First-principles data

DFT (r2SCAN) run on LaScAl2 in Fm-3m, neutral Sc_Al defect, supercell of 32 atoms finished: average DOS within approximately ±0.4 eV of the Fermi level = 0.559 states/eV per atom
BEEF-vdW run on Ir3RhCo4Al8 in P4/mmm finished: average DOS within approximately ±0.4 eV of the Fermi level = 0.347 states/eV per atom, spin polarization near EF = 14.38 %, maximum site-projected spin moment = 0.464 μ_B, ΔE_mix vs. P4/mmm RhCoAl2 and P4/mmm IrCoAl2 = -4.974 meV/atom
DFT (PBEsol) run on Ca5Si2Bi in Fmmm, neutral Ca_Bi defect, supercell of 32 atoms finished: average DOS within approximately ±0.4 eV of the Fermi level = 0.490 states/eV per atom
DFT (r2SCAN) run on ScNi2Si in P6_3/mmc finished: average DOS within approximately ±0.4 eV of the Fermi level = 0.481 states/eV per atom
DFT (PBEsol) run on Co3Pt2Pd2Ni in P-4m2, In_Pd defect, on 1 of 8 sublattice sites finished: average DOS within approximately ±0.4 eV of the Fermi level = 1.238 states/eV per atom, spin polarization near EF = -60.00 %, net spin magnetic moment per cell = 29.72 μ_B, maximum site-projected spin moment = 1.910 μ_B
mBEEF run on dizirconium silicide in P31m finished: average DOS within approximately ±0.4 eV of the Fermi level = 0.777 states/eV per atom
HISS run on RuNiAl12 in Amm2, neutral Vac_Al defect (next to 9 Al and 2 Ni), supercell of 28 atoms finished: average DOS within approximately ±0.4 eV of the Fermi level = 0.256 states/eV per atom
DFT (r2SCAN) run on Ta3WMo4 in P4/mmm, neutral Vac_Ta defect (site 1 of 2), supercell of 32 atoms finished: average DOS within approximately ±0.4 eV of the Fermi level = 0.640 states/eV per atom
optB88-vdW run on dihafnium sulfide in P6_3/mmc, Cu_Hf defect, on 1 of 16 sublattice sites finished: average DOS within approximately ±0.4 eV of the Fermi level = 0.432 states/eV per atom
DFT (PBEsol) run on CoNi2CuAl4 in P4mm, neutral Vac_Ni defect (site 2 of 2), supercell of 32 atoms finished: average DOS within approximately ±0.4 eV of the Fermi level = 0.378 states/eV per atom, spin polarization near EF = 4.63 %, net spin magnetic moment per cell = 1.741 μ_B, maximum site-projected spin moment = 0.466 μ_B
WC run on palladium, Pt_Pd defect, on 1 of 27 sublattice sites finished: average DOS within approximately ±0.4 eV of the Fermi level = 1.786 states/eV per atom
DFT (PBEsol) run on Ba2PtZn3Ga4 in P-4m2, Ni_Pt defect, on 1 of 4 sublattice sites finished: average DOS within approximately ±0.4 eV of the Fermi level = 0.514 states/eV per atom
hybrid DFT (HSE06) run on LaZn4Ga2 in P2/m finished: average DOS within approximately ±0.4 eV of the Fermi level = 0.268 states/eV per atom
hybrid DFT (HSE06) run on V2MoSi2 in P4/mbm finished: average DOS within approximately ±0.4 eV of the Fermi level = 0.500 states/eV per atom
hybrid DFT (HSE06) run on La3YGa4 in P4/mmm, neutral Vac_Y defect, supercell of 32 atoms finished: average DOS within approximately ±0.4 eV of the Fermi level = 0.500 states/eV per atom
DFT (PBEsol) run on Ni8CuRhAl10 in I4/mmm finished: average DOS within approximately ±0.4 eV of the Fermi level = 0.424 states/eV per atom, ΔE_mix vs. P4/mmm Ni4RhAl5 and P4/mmm Ni4CuAl5 = 2.134 meV/atom
HSE12s run on Sc6PtTe2 in P31m, neutral N interstitial, 27-atom cell finished: average DOS within approximately ±0.4 eV of the Fermi level = 0.694 states/eV per atom
MS-PBEl run on Ru2NiAg in Cmmm finished: average DOS within approximately ±0.4 eV of the Fermi level = 1.305 states/eV per atom
DFT (PBEsol) run on Mg9In2Sn in P4/mmm, neutral Mg vacancy (site 2 of 4), 24-atom cell finished: average DOS within approximately ±0.4 eV of the Fermi level = 0.421 states/eV per atom
WC run on Ta2NbMoB4 in Amm2, neutral Vac_B defect (site 1 of 3), supercell of 24 atoms finished: average DOS within approximately ±0.4 eV of the Fermi level = 0.282 states/eV per atom
DFT (r2SCAN) run on GdAuCu4 in F-43m finished: average DOS within approximately ±0.4 eV of the Fermi level = 0.451 states/eV per atom, spin polarization near EF = -7.71 %, maximum site-projected spin moment = 6.832 μ_B
HSE12s run on Co8Fe3Ru3Ni2 in Fmm2 finished: average DOS within approximately ±0.4 eV of the Fermi level = 0.306 states/eV per atom, spin polarization near EF = -32.77 %, maximum site-projected spin moment = 3.351 μ_B
DFT (PBEsol) run on Mg5Rh4Bi in P4/mmm, Pt_Rh defect (14-fold site), on 1 of 16 sublattice sites finished: average DOS within approximately ±0.4 eV of the Fermi level = 0.511 states/eV per atom
DFT (r2SCAN) run on La2Zn5Al3 in P-4m2 finished: average DOS within approximately ±0.4 eV of the Fermi level = 0.416 states/eV per atom